r2SCAN+rVV10 predicts that an orthorhombic Ba₆PtBi₂(031) slab (Immm) has a surface energy σ of 0.45 J/m².

HSE gives MgZnBe2Te4 (I-4) a theoretical band gap of 2.86 eV.

r²SCAN gives MgAu2HfO4 (P2/c) a modulus of rigidity of 42 GPa and an E of 115 GPa.

r²SCAN gives tetragonal Rh₃Ga₂Sn (P4/mmm) a V/N of 14.7 Å3/atom.

the study of adsorption in the RPA (on RPBE's orbitals and structures) predicts that the (010) surface of CrGaB (Cmcm) (sites: 2) has a RPA energy of atop CO relative to its most stable non-atop site of 0.16 eV.

r2SCAN+rVV10 gives monoclinic Cs₂LiMgAsTe (P2₁/m) a net magnetic moment μ of 0.00 Bohr magnetons per atom.

PET-MAD gives the (100) surface of La2TiO5 (P21/c) a machine learning force field (MLFF) energy of nondissociative H₂O adsorption at MLFF-relaxed geometries of -0.78 eV.

r²SCAN predicts that trigonal Al₅GeSe₄ (P3̄m1) has a V/N of 25.4 Å3/atom.

r²SCAN predicts that tetragonal Co₂Ni₇Si₃ (P4/mmm) (remark: the magnetic order is undecided) has a net magnetic moment μ of 0.00 Bohr magnetons per atom.

r²SCAN gives LiGdAg3Ir3(SO4)8 (C2) a V/N of 12.3 Å3/atom.

r²SCAN gives Fe3NiPt2 (C2/m) a modulus of rigidity of 80 GPa and an E of 212 GPa.

r²SCAN predicts that tetragonal Zr₃NbCu₈Si₈ (P4/mmm) has a modulus of rigidity of 66 GPa and an E of 174 GPa.